Simulation summary

Compound & System & Functional & Remark & Result \\
\hline
freestanding ($\bar{1}$11)-oriented monoclinic HfO$_{2}$ (P21/c) thin film with a thickness of 3 cation layers & 4 O per face in a 44 Å² surface unit cell, each replaced with 2 F & r2SCAN+rVV10 & not checked against measurements & interlayer separation Δz between cation planes 1 and 2 (plane 1 at the surface, two-face average) 3.311 Å \\
freestanding (111)-oriented monoclinic ZrO$_{2}$ (P21/c) thin film with a thickness of 5 cation layers & 2 O per face in a 49 Å² surface unit cell, each replaced with 2 F & r2SCAN+rVV10 & not checked against measurements & interlayer separation Δz between cation planes 1 and 2 (plane 1 at the surface, two-face average) 2.851 Å; interlayer separation Δz between cation planes 2 and 3 (plane 1 at the surface, two-face average) 2.840 Å \\